Within ωB97M-V//ωB97X-D3(BJ), the gas-phase dissociation GeCl2(NEtMe)⁻ → GeCl(NEtMe) + Cl⁻ (remark: not checked against measurements) is found to have a 0 K dissociation energy of 1.44 eV.

Within ωB97M-V//ωB97X-D3(BJ), the gas-phase dissociation RuBr2(CO)⁺ → RuBr(CO) + Br⁺ (remark: not checked against measurements; a ground state's spin is unsure) is found to have a 0 K dissociation energy of 5.46 eV.